Computed values

Task: estimate the HISS result for Sn substituting for Si in SiS2 [P21/c] (1 in 12).
Answer: theoretical largest gap near E_F 4.327 eV and theoretical highest occupied to lowest unoccupied eigenvalue gap 4.327 eV

Q: What does MEAM (force field) give for WNi8 [I4/mmm, tetragonal]?
A: The G_VRH is 98.56 GPa, the Hill-averaged Young's modulus is 259.1 GPa, the elastic stiffness constant C11 is 391.0 GPa, the elastic stiffness constant C12 is 116.6 GPa, the elastic stiffness constant C13 is 196.2 GPa and the elastic stiffness constant C33 is 296.0 GPa.

Q: What does optB86b-vdW give for CsKC2 [Pnma, orthorhombic] (remark: doubtful: it includes the strain energy of another functional's geometry)?
A: The ΔH_f is 0.15 eV/atom.

Q: What does DFT-r2SCAN give for Ba2Bi2O5 [Pnma]?
A: The ρ_calc is 6.634 g/cm3, the ⟨d_NN⟩ is 2.205 Å, the unit-cell edge length a is 14.76 Å, the lattice parameter b is 6.476 Å, the unit-cell edge length c is 8.095 Å and the average distance from Ba to its 6 nearest neighbors is 2.723 Å.

Task: estimate the DFT-PBEsol result for a neutral Y interstitial in CaYSeS [R3m] (28-atom cell).
Answer: N(E) within ~0.4 eV of E_F 0.348 states/eV per atom

Q: What does r²SCAN+rVV10 give for ReCr2O6(100) surface [P4_2/mnm, tetragonal] (6.7 Å film)?
A: The electron work function is 5.70 eV.

Q: What does DFT-HSE06 give for the point defect Br_O in Ba2SrSeO6 [Fm-3m, cubic] (1 in 24)?
A: The theoretical largest gap near E_F is 1.554 eV, the theoretical highest occupied to lowest unoccupied eigenvalue gap is 1.406 eV, the total spin moment per cell is 1 μ_B and the largest single-site spin moment (m_max) is 0.179 μ_B.

Q: What does r²SCAN+SOC give for Ta2V2C3 [C2/m]?
A: The N(E) within ~0.2 eV of E_F is 0.491 states/eV per atom.